Calculated properties

## TaTi2N3 (space group P63mc)
SCAN results
electronic DOS in a window of about ±0.4 eV centered on the Fermi energy: 0.473 states/eV per atom

## Mg3ZrTi2Pd6 (space group Immm)
DFT-HSE06 results
electronic DOS in a window of about ±0.4 eV centered on the Fermi energy: 0.581 states/eV per atom
ΔE_mix vs. Fm-3m MgZrPd2 and Fm-3m MgTiPd2: 3.364 meV per atom

## SrFeCoSi2 (space group F222)
DFT-PBEsol results
electronic DOS in a window of about ±0.4 eV centered on the Fermi energy: 0.615 states/eV per atom

## PtPdNi4 (space group F-43m)
PBEsol+SOC results
electronic DOS in a window of about ±0.4 eV centered on the Fermi energy: 1.730 states/eV per atom
largest atomic spin magnetic moment: 0.639 μ_B
maximum absolute local orbital moment: 0.146 μ_B

## WTe3Se8 (space group R-3m)
rev-vdW-DF2 results
electronic DOS in a window of about ±0.4 eV centered on the Fermi energy: 0.389 states/eV per atom

## Li2ScMnSe4 (space group P2/m)
PBEsol+SOC results
electronic DOS in a window of about ±0.4 eV centered on the Fermi energy: 0.238 states/eV per atom
largest atomic spin magnetic moment: 3.789 μ_B
maximum absolute local orbital moment: 0.027 μ_B

## Ti3VMo2Ru2N4 (space group C2)
DFT-PBEsol results
remark: doubtful: it relaxed to a cell whose proportions differ from the given one's by over 8%
electronic DOS in a window of about ±0.4 eV centered on the Fermi energy: 0.636 states/eV per atom
GH: 114.2 GPa
E_Hill: 294.4 GPa
highest phonon frequency at q = 0 for the cell used in the calculation: 685.6 cm^-1
ΔE_mix vs. Imm2 Ti2MoRuN2 and Imm2 V2MoRuN2: 5.032 meV per atom
Poisson's ratio from the Hill-averaged bulk and shear moduli: 0.290

## Ge9C5 (space group R3m)
DFT (LDA) results
electronic DOS in a window of about ±0.4 eV centered on the Fermi energy: 0.185 states/eV per atom